## Ni2Al3 in P-3m1, no. 164, diffusion of interstitial N
r²SCAN+rVV10 on rescaled r²SCAN geometries results
remark: not checked against measurements; the lowest interstitial has a host atom off its site, which may take a high barrier to reach; in the undisturbed crystal it would dissolve less, bind to vacancies more strongly and perhaps move faster; one hop wasn't confirmed by a DFT saddle, so a barrier may be higher; reaching this path from the most stable site may cost more
migration barrier for diffusion in three dimensions (without zero-point energy): 2.09 eV
migration barrier for diffusion in three dimensions (with zero-point energy from r2SCAN): 2.08 eV

## WN in Pm-3m, no. 221, diffusion of interstitial B
RPBE on rescaled r²SCAN geometries results
remark: not checked against measurements; a lower path may have been missed
migration barrier for diffusion in three dimensions (without zero-point energy): 5.15 eV
migration barrier for diffusion in three dimensions (with zero-point energy from r2SCAN): 5.12 eV

## Ta in Im-3m, no. 229, diffusion of interstitial S
r²SCAN+rVV10 on rescaled r²SCAN geometries results
remark: not checked against measurements
migration barrier for diffusion in three dimensions (without zero-point energy): 1.21 eV
migration barrier for diffusion in three dimensions (with zero-point energy from r2SCAN): 1.19 eV

## IrAl in Pm-3m, Br migration by the interstitial mechanism
r²SCAN+rVV10 on rescaled r²SCAN geometries results
remark: not checked against measurements; the real crystal is probably full of vacancies, unlike this ideal one; the small cell strains the interstitial, raising its energy; the small cell strains the saddle, raising its energy; the path seems to pass a lower site, so the real barrier is higher
migration barrier for diffusion in three dimensions (without zero-point energy): 1.06 eV
migration barrier for diffusion in three dimensions (with zero-point energy from r2SCAN): 1.05 eV

## TiSi2 in Cmcm, no. 63, diffusion of interstitial Br, at rest Br takes a site of Si and pushes that atom out
PBEsol on rescaled r²SCAN geometries results
remark: not checked against measurements; the lowest interstitial has a host atom off its site, which may take a high barrier to reach; the small cell strains the saddle, raising its energy; the barrier for three-dimensional diffusion is at rougher settings; one hop wasn't confirmed by a DFT saddle, so a barrier may be higher; a lower path may have been missed; reaching this path from the most stable site may cost more
migration barrier for diffusion in three dimensions (without zero-point energy): 1.74 eV
migration barrier for diffusion in three dimensions (with zero-point energy from r2SCAN): 1.75 eV

## TiAl3 in I4/mmm, Ar migration by the interstitial mechanism, at rest Ar takes a site of Al and pushes that atom out
r²SCAN results
remark: not checked against measurements; the lowest interstitial has a host atom off its site, which may take a high barrier to reach; in the undisturbed crystal it would dissolve less, bind to vacancies much more strongly and perhaps move faster; reaching this path from the most stable site may cost more
migration barrier for diffusion in three dimensions (without zero-point energy): 1.91 eV
migration barrier for diffusion in three dimensions (with zero-point energy): 1.91 eV

## CoSi2 in Fm-3m, no. 225, diffusion of interstitial P, at rest P takes a site of Co and pushes that atom out
RPBE on rescaled r²SCAN geometries results
remark: not checked against measurements; reaching this path from the most stable site may cost more
migration barrier for diffusion in three dimensions (without zero-point energy): 2.49 eV
migration barrier for diffusion in three dimensions (with zero-point energy from r2SCAN): 2.49 eV

## VSi2 in P6222, no. 180, diffusion of interstitial S, on the way S takes a site of Si and pushes that atom out
r²SCAN results
remark: not checked against measurements; an unconverged hop may be higher; reaching this path from the most stable site may cost more
migration barrier for diffusion in three dimensions (without zero-point energy): 0.91 eV
migration barrier for diffusion in three dimensions (with zero-point energy): 0.91 eV

## TiAl in P4/mmm, no. 123, diffusion of interstitial Ar
PBEsol on rescaled r²SCAN geometries results
remark: not checked against measurements; run without spin, though r2SCAN would give the crystal moments; reaching this path from the most stable site may cost more
migration barrier for diffusion in three dimensions (without zero-point energy): 1.38 eV
migration barrier for diffusion in three dimensions (with zero-point energy from r2SCAN): 1.36 eV

## V2AlC in P63/mmc, no. 194, diffusion of interstitial Cl
r²SCAN results
remark: not checked against measurements
migration barrier for diffusion in three dimensions (without zero-point energy): 4.77 eV
migration barrier for diffusion in three dimensions (with zero-point energy): 4.77 eV

## NiSi in Pnma, no. 62, diffusion of interstitial O
r²SCAN results
remark: not checked against measurements
migration barrier for diffusion in three dimensions (without zero-point energy): 0.95 eV
migration barrier for diffusion in three dimensions (with zero-point energy): 0.91 eV

## PtAl2 in Fm-3m, no. 225, diffusion of interstitial F
r²SCAN+rVV10 on rescaled r²SCAN geometries results
remark: not checked against measurements; the lowest interstitial has a host atom off its site, which may take a high barrier to reach; in the undisturbed crystal it would dissolve less, bind to vacancies more strongly and perhaps move faster; an unconverged hop may be higher; reaching this path from the most stable site may cost more
migration barrier for diffusion in three dimensions (without zero-point energy): 0.85 eV
migration barrier for diffusion in three dimensions (with zero-point energy from r2SCAN): 0.83 eV

## NbAl3 in I4/mmm, no. 139, diffusion of interstitial Cl
r²SCAN results
remark: not checked against measurements
migration barrier for diffusion in three dimensions (without zero-point energy): 1.12 eV
migration barrier for diffusion in three dimensions (with zero-point energy): 1.11 eV

## TaC in Fm-3m, no. 225, diffusion of interstitial Br, at rest Br takes a site of C and pushes that atom out
RPBE on rescaled r²SCAN geometries results
remark: not checked against measurements; the small cell strains the interstitial, raising its energy; the small cell strains the saddle, raising its energy; a lower path may have been missed
migration barrier for diffusion in three dimensions (without zero-point energy): 4.25 eV
migration barrier for diffusion in three dimensions (with zero-point energy from r2SCAN): 4.25 eV

## NiSi2 in Fm-3m, O migration by the interstitial mechanism
PBEsol on rescaled r²SCAN geometries results
remark: not checked against measurements
migration barrier for diffusion in three dimensions (without zero-point energy): 0.74 eV
migration barrier for diffusion in three dimensions (with zero-point energy from r2SCAN): 0.71 eV

## HfN in Fm-3m, no. 225, diffusion of interstitial P, at rest P takes a site of N and pushes that atom out
PBEsol on rescaled r²SCAN geometries results
remark: not checked against measurements; the small cell strains the interstitial, raising its energy; the small cell strains the saddle, raising its energy
migration barrier for diffusion in three dimensions (without zero-point energy): 2.99 eV
migration barrier for diffusion in three dimensions (with zero-point energy from r2SCAN): 2.96 eV